Relaxed structures from a DFT study of these cases:
- a Si dangling bond (backed by three Si) with B in place of the Si near the interface of nitrided SiO2 on Si(001)
- a Si dangling bond (backed by three Si) near the interface of nitrided SiO2 on Si(001)

They can include metastable forms and reference structures, such as a clean host or a free molecule. Learned potentials proposed many of the starting structures, and made any amorphous part.

A periodic cell (BH4N9O79Si168, charge -1, net moment 1 μB), relaxed in HSE06:
261
Lattice="12.1738 0 0 0 12.1738 0 0.1774 0.0424 29.7856" pbc="T T T"
O 0.74 5.744 0.161
O 4.88 9.825 0.184
O 7.219 2.583 0.336
Si 10.703 11.724 0.346
Si 1.616 0.29 0.382
Si 8.766 3.04 0.581
Si 4.025 5.366 0.583
Si 10.77 7.875 0.621
Si 6.373 10.355 0.625
Si 5.784 1.907 0.685
O 1.289 3.389 0.667
Si 3.43 9.266 0.731
Si 8.5 6.981 0.755
Si 0.075 6.329 1.582
Si 9.797 1.251 1.755
Si 1.413 2.194 1.778
Si 10.947 9.874 1.824
Si 4.86 3.653 1.928
Si 8.617 4.952 1.913
Si 3.759 7.281 1.896
Si 7.356 8.633 1.919
Si 6.107 0.026 2.017
Si 2.427 10.926 1.97
Si 11.646 1.829 3.126
Si 10.566 5.431 3.111
Si 1.842 6.747 3.143
Si 8.031 0.604 3.234
Si 6.744 4.312 3.221
Si 3.085 2.957 3.274
Si 5.564 7.906 3.258
Si 9.172 9.277 3.26
Si 0.604 10.294 3.257
Si 4.244 11.63 3.313
Si 0.043 0.012 4.548
Si 11.063 3.639 4.542
Si 2.437 4.874 4.503
Si 9.864 7.319 4.46
Si 7.386 2.462 4.551
Si 6.156 6.095 4.62
Si 1.258 8.499 4.602
Si 4.906 9.749 4.582
Si 3.708 1.232 4.707
Si 8.585 11.017 4.677
Si 9.215 3.069 5.907
Si 0.671 4.266 5.93
Si 4.278 5.476 5.897
Si 8.037 6.71 5.886
Si 11.609 7.909 5.934
Si 3.097 9.122 5.941
Si 1.844 0.608 5.97
Si 5.583 1.847 5.965
Si 6.73 10.367 5.955
Si 10.437 11.599 5.978
Si 6.151 0.011 7.322
Si 9.814 1.258 7.3
Si 1.271 2.457 7.308
Si 4.926 3.678 7.291
Si 8.614 4.896 7.281
Si 0.056 6.091 7.29
Si 3.702 7.289 7.291
Si 7.383 8.52 7.27
Si 11.027 9.738 7.305
Si 2.484 10.944 7.298
Si 6.763 4.299 8.636
Si 5.548 7.899 8.632
Si 7.994 0.616 8.65
Si 11.628 1.858 8.67
Si 3.105 3.056 8.66
Si 10.425 5.501 8.665
Si 1.88 6.693 8.66
Si 9.189 9.132 8.654
Si 0.683 10.325 8.667
Si 4.31 11.568 8.652
Si 3.7 1.22 10.002
Si 7.38 2.456 9.977
Si 11.053 3.693 10.025
Si 2.52 4.889 10.036
Si 6.159 6.106 10.035
Si 9.791 7.313 10.039
Si 1.272 8.501 10.042
Si 4.913 9.723 9.994
Si 8.586 10.956 10.007
Si 0.077 12.175 9.984
Si 5.544 1.84 11.312
Si 9.21 3.084 11.33
Si 6.737 10.341 11.338
Si 10.44 11.555 11.33
Si 1.884 0.592 11.37
Si 0.712 4.264 11.405
Si 4.337 5.524 11.418
Si 7.976 6.691 11.423
Si 11.611 7.919 11.408
Si 3.095 9.118 11.395
Si 9.87 1.247 12.609
Si 1.366 2.425 12.745
Si 4.999 3.662 12.696
Si 7.344 8.542 12.744
Si 2.439 10.932 12.749
Si 6.096 12.173 12.652
Si 8.58 4.834 12.777
Si 12.226 6.081 12.756
Si 3.721 7.35 12.826
Si 11.006 9.766 12.759
Si 7.989 0.669 13.836
Si 11.678 1.802 14.023
Si 4.274 11.576 14.05
Si 3.253 2.991 14.076
Si 10.425 5.402 14.126
Si 1.836 6.724 14.139
Si 9.163 9.182 14.089
Si 6.775 4.174 14.159
Si 5.57 7.978 14.198
Si 0.621 10.357 14.181
Si 2.531 4.823 15.347
Si 8.535 11.133 15.28
Si 7.272 2.226 15.429
Si 9.781 7.283 15.362
Si 12.247 0.064 15.523
Si 3.975 1.219 15.496
Si 11.032 3.534 15.47
Si 6.161 6.029 15.476
Si 4.977 9.896 15.538
Si 1.186 8.525 15.581
B 5.851 1.063 16.215
Si 9.313 2.389 16.626
Si 6.572 11.383 16.601
Si 10.137 12.187 16.645
Si 1.966 0.934 16.729
Si 0.879 3.852 16.685
Si 4.164 5.827 16.702
Si 7.908 6.991 16.704
Si 3.198 8.903 16.779
Si 11.367 8.099 16.855
H 10.787 9.471 16.902
O 3.704 7.364 17.006
O 7.234 8.511 16.956
O 1.426 2.408 17.255
O 0.714 4.877 17.944
O 2.327 12.169 18.031
O 9.05 3.227 18.067
O 4.227 5.179 18.204
N 9.965 11.374 18.209
N 7.17 10.887 18.267
Si 7.033 9.182 18.432
N 3.004 9.498 18.427
O 0.415 10.48 18.373
Si 1.953 10.804 18.81
Si 8.388 6.755 19.004
O 5.574 8.803 18.99
Si 8.463 11.711 19.032
Si 11.175 7.497 19.205
Si 11.187 10.602 19.174
O 8.2 1.136 19.273
O 8.129 8.36 19.341
Si 8.384 2.736 19.458
Si 0.83 5.25 19.506
O 7.132 5.936 19.591
Si 4.085 8.767 19.578
Si 3.809 5.616 19.709
N 9.928 6.252 19.66
O 0.413 6.816 19.677
O 6.915 3.354 19.816
O 3.747 7.218 19.922
N 10.951 9.043 20.026
O 2.331 5.029 20.058
O 11.868 4.388 20.276
O 1.959 11.024 20.414
O 11.332 11.718 20.364
Si 6.54 4.768 20.521
O 8.743 11.183 20.552
Si 10.35 4.839 20.678
O 4.939 4.939 20.66
N 9.378 3.34 20.769
O 4.046 9.625 20.963
Si 10.062 11.7 21.367
Si 2.912 10.567 21.63
Si 10.71 9.051 21.754
O 7.311 4.977 21.938
O 9.815 0.925 22.037
O 10.483 5.356 22.235
O 9.412 8.215 22.231
Si 9.294 2.421 22.267
O 3.466 11.925 22.311
O 10.437 10.528 22.39
O 12.011 8.52 22.566
O 2.162 9.7 22.761
O 7.841 2.234 23.011
O 5.834 0.509 23.073
O 10.363 3.019 23.309
Si 7.038 5.643 23.379
Si 10.973 4.492 23.516
O 5.44 5.553 23.473
O 7.448 7.201 23.541
Si 4.302 0.305 23.558
O 0.406 4.442 23.626
Si 0.921 9.128 23.598
Si 8.74 8.175 23.71
Si 6.981 1.231 23.964
O 2.887 5.253 24.008
O 3.838 1.751 24.162
O 8.369 9.646 24.313
O 7.77 4.77 24.536
O 0.361 10.303 24.548
O 7.906 0.075 24.564
Si 4.364 5.434 24.635
H 9.676 7.554 24.642
O 1.362 7.925 24.583
Si 1.564 4.652 24.72
O 4.176 11.387 24.749
O 10.347 5.029 24.903
O 10.271 11.44 25.086
O 6.176 1.96 25.212
Si 8.715 10.996 25.153
Si 4.621 2.454 25.426
O 4.652 4.074 25.467
O 4.517 6.779 25.518
O 1.882 3.312 25.558
Si 8.955 4.635 25.636
Si 11.645 10.911 25.733
O 1.105 5.669 25.864
O 5.35 9.383 25.921
Si 0.867 7.236 25.958
Si 4.358 10.655 26.158
O 9.044 3.148 26.272
O 11.472 7.404 26.258
Si 5.247 7.855 26.484
O 0.321 12.041 26.505
O 2.978 10.014 26.729
O 8.354 10.78 26.714
O 8.687 5.651 26.841
N 3.777 2.055 26.901
O 6.715 7.355 26.852
O 11.248 9.852 26.879
Si 2.289 2.935 27.08
O 1.665 7.816 27.222
O 9.195 8.188 27.265
Si 10.792 8.39 27.333
O 4.84 11.756 27.26
O 10.8 1.511 27.493
Si 8.135 6.998 27.506
Si 9.392 2.276 27.601
O 1.157 2.006 27.716
Si 2.849 8.747 27.739
Si 12.235 0.844 27.771
H 7.272 1.35 27.814
O 4.261 7.942 27.767
N 8.236 1.053 27.87
Si 4.208 0.86 28.057
O 2.329 4.228 28.078
Si 8.448 11.554 28.134
O 11.318 8.103 28.818
O 9.529 3.313 28.856
O 9.873 11.338 28.901
O 2.949 0.438 28.987
O 5.345 1.489 29.021
O 7.96 6.766 29.08
O 7.314 10.854 29.051
H 5.101 5.61 29.203
O 2.566 9.185 29.252
N 0.213 0.116 29.356
Si 2.085 4.679 29.634

A periodic cell (BH4N9O79Si168, charge -2), relaxed in HSE06:
261
Lattice="12.1738 0 0 0 12.1738 0 0.1774 0.0424 29.7856" pbc="T T T"
O 0.744 5.74 0.162
O 4.884 9.824 0.176
O 7.222 2.581 0.324
Si 1.619 0.288 0.386
Si 10.705 11.722 0.35
Si 8.768 3.037 0.584
Si 4.029 5.362 0.588
Si 10.774 7.87 0.623
Si 6.376 10.352 0.628
Si 5.789 1.907 0.689
O 1.293 3.378 0.657
Si 3.436 9.264 0.735
Si 8.505 6.98 0.756
Si 0.075 6.324 1.587
Si 9.797 1.247 1.757
Si 1.415 2.191 1.78
Si 10.951 9.87 1.821
Si 4.865 3.65 1.934
Si 8.621 4.95 1.912
Si 3.763 7.278 1.897
Si 7.359 8.63 1.92
Si 6.112 0.023 2.017
Si 2.431 10.923 1.972
Si 11.648 1.826 3.124
Si 10.568 5.43 3.113
Si 1.845 6.744 3.145
Si 8.034 0.601 3.237
Si 6.75 4.311 3.225
Si 3.086 2.955 3.275
Si 5.569 7.903 3.26
Si 9.177 9.272 3.26
Si 0.606 10.291 3.256
Si 4.249 11.628 3.315
Si 0.044 0.01 4.548
Si 11.063 3.637 4.545
Si 2.441 4.872 4.506
Si 9.867 7.316 4.466
Si 7.389 2.46 4.556
Si 6.16 6.094 4.625
Si 1.26 8.496 4.604
Si 4.91 9.746 4.583
Si 3.709 1.23 4.709
Si 8.589 11.012 4.68
Si 9.216 3.069 5.913
Si 0.67 4.264 5.93
Si 4.282 5.474 5.902
Si 8.039 6.711 5.893
Si 11.611 7.908 5.938
Si 3.099 9.119 5.942
Si 1.845 0.605 5.972
Si 5.584 1.846 5.969
Si 6.733 10.365 5.958
Si 10.439 11.598 5.983
Si 6.152 0.009 7.325
Si 9.814 1.256 7.303
Si 1.27 2.455 7.308
Si 4.928 3.676 7.298
Si 8.614 4.894 7.283
Si 0.055 6.088 7.288
Si 3.703 7.287 7.294
Si 7.382 8.519 7.275
Si 11.029 9.736 7.308
Si 2.485 10.94 7.299
Si 6.765 4.298 8.644
Si 5.547 7.901 8.638
Si 7.994 0.618 8.657
Si 11.628 1.856 8.672
Si 3.104 3.054 8.665
Si 10.427 5.498 8.667
Si 1.878 6.692 8.661
Si 9.19 9.133 8.659
Si 0.685 10.323 8.669
Si 4.31 11.568 8.657
Si 3.698 1.218 10.007
Si 7.378 2.457 9.988
Si 11.052 3.69 10.03
Si 2.52 4.889 10.039
Si 6.157 6.108 10.04
Si 9.791 7.311 10.043
Si 1.272 8.497 10.042
Si 4.91 9.723 10.001
Si 8.584 10.956 10.014
Si 0.079 12.172 9.987
Si 5.542 1.838 11.318
Si 9.212 3.081 11.338
Si 6.73 10.351 11.345
Si 10.443 11.557 11.329
Si 1.88 0.59 11.375
Si 0.711 4.264 11.408
Si 4.335 5.525 11.421
Si 7.973 6.694 11.427
Si 11.611 7.921 11.409
Si 3.089 9.121 11.396
Si 9.877 1.244 12.611
Si 4.999 3.663 12.698
Si 7.338 8.547 12.745
Si 6.084 12.175 12.672
Si 1.367 2.427 12.751
Si 8.575 4.834 12.781
Si 12.224 6.083 12.756
Si 3.717 7.353 12.828
Si 11.002 9.767 12.758
Si 2.431 10.93 12.754
Si 7.982 0.675 13.838
Si 11.681 1.804 14.023
Si 3.252 2.994 14.081
Si 10.423 5.404 14.126
Si 1.83 6.727 14.144
Si 9.158 9.192 14.089
Si 4.269 11.587 14.068
Si 6.772 4.175 14.163
Si 5.563 7.987 14.202
Si 0.607 10.364 14.182
Si 8.525 11.14 15.282
Si 7.253 2.224 15.432
Si 2.529 4.824 15.35
Si 9.775 7.287 15.357
Si 12.243 0.07 15.529
Si 3.971 1.228 15.501
Si 11.032 3.536 15.47
Si 6.151 6.033 15.473
Si 4.967 9.902 15.545
Si 1.178 8.532 15.581
B 5.843 1.046 16.165
Si 9.308 2.391 16.617
Si 6.553 11.396 16.59
Si 10.134 12.195 16.639
Si 1.956 0.952 16.727
Si 0.874 3.857 16.686
Si 4.159 5.83 16.703
Si 7.902 6.993 16.695
Si 3.192 8.901 16.774
Si 11.36 8.101 16.852
H 10.775 9.47 16.922
O 3.689 7.361 17.027
O 7.229 8.511 16.957
O 1.409 2.417 17.279
O 0.706 4.89 17.945
O 2.32 12.18 18.03
O 9.047 3.227 18.067
O 4.231 5.18 18.208
N 9.965 11.383 18.209
N 7.168 10.89 18.266
Si 7.032 9.188 18.429
N 3.002 9.504 18.426
O 0.415 10.481 18.375
Si 1.953 10.812 18.802
Si 8.385 6.757 18.994
O 5.576 8.804 18.997
Si 8.458 11.712 19.027
Si 11.172 7.499 19.199
Si 11.184 10.607 19.168
O 8.199 1.137 19.286
O 8.127 8.361 19.339
Si 8.38 2.736 19.453
Si 0.827 5.256 19.505
O 7.131 5.939 19.592
Si 4.083 8.771 19.572
Si 3.808 5.621 19.707
N 9.924 6.253 19.66
O 0.408 6.821 19.686
O 6.913 3.356 19.821
O 3.745 7.223 19.927
N 10.948 9.046 20.023
O 2.328 5.035 20.059
O 11.868 4.392 20.28
O 1.961 11.034 20.41
O 11.333 11.717 20.366
Si 6.537 4.772 20.518
O 8.741 11.183 20.55
Si 10.348 4.842 20.674
O 4.937 4.945 20.664
N 9.376 3.342 20.768
O 4.044 9.627 20.962
Si 10.059 11.699 21.362
Si 2.91 10.571 21.623
Si 10.707 9.054 21.748
O 7.31 4.978 21.938
O 9.814 0.924 22.039
O 10.48 5.357 22.235
O 9.411 8.216 22.23
Si 9.296 2.422 22.261
O 3.466 11.926 22.312
O 10.433 10.529 22.389
O 12.007 8.522 22.566
O 2.157 9.707 22.756
O 7.844 2.235 23.013
O 5.836 0.51 23.073
O 10.366 3.018 23.305
Si 7.041 5.643 23.378
Si 10.973 4.492 23.513
O 5.443 5.554 23.475
O 7.45 7.201 23.543
Si 4.305 0.304 23.557
O 0.407 4.442 23.626
Si 0.919 9.131 23.593
Si 8.743 8.175 23.709
Si 6.984 1.232 23.964
O 2.889 5.253 24.007
O 3.84 1.749 24.162
O 8.37 9.646 24.314
O 7.773 4.77 24.535
O 0.362 10.303 24.548
O 7.905 0.073 24.566
Si 4.366 5.434 24.635
H 9.679 7.555 24.64
O 1.364 7.927 24.578
Si 1.565 4.653 24.719
O 4.182 11.386 24.748
O 10.349 5.026 24.902
O 10.272 11.441 25.085
O 6.178 1.961 25.21
Si 8.717 10.996 25.154
Si 4.622 2.453 25.427
O 4.654 4.074 25.466
O 4.519 6.781 25.516
O 1.886 3.315 25.557
Si 8.957 4.632 25.637
Si 11.646 10.912 25.734
O 1.109 5.673 25.861
O 5.356 9.383 25.921
Si 0.871 7.24 25.954
Si 4.364 10.656 26.16
O 9.045 3.146 26.272
O 11.477 7.407 26.254
Si 5.251 7.854 26.483
O 0.324 12.04 26.504
O 2.984 10.015 26.73
O 8.359 10.778 26.715
O 8.69 5.65 26.841
O 6.72 7.352 26.846
N 3.779 2.055 26.9
O 11.248 9.851 26.878
Si 2.29 2.936 27.081
O 1.671 7.82 27.216
O 9.198 8.185 27.26
Si 10.796 8.388 27.335
O 4.846 11.76 27.258
O 10.8 1.508 27.484
Si 8.138 6.996 27.507
Si 9.393 2.272 27.603
O 1.155 2.007 27.708
Si 2.855 8.747 27.741
Si 12.236 0.842 27.772
H 7.273 1.348 27.835
O 4.266 7.941 27.765
N 8.238 1.049 27.869
Si 4.209 0.861 28.06
O 2.332 4.229 28.076
Si 8.452 11.55 28.137
O 11.321 8.098 28.816
O 9.533 3.308 28.856
O 9.879 11.335 28.898
O 2.946 0.437 28.98
O 5.345 1.49 29.023
O 7.317 10.85 29.049
O 7.961 6.767 29.078
H 5.1 5.598 29.201
O 2.571 9.182 29.252
N 0.215 0.117 29.354
Si 2.089 4.676 29.638
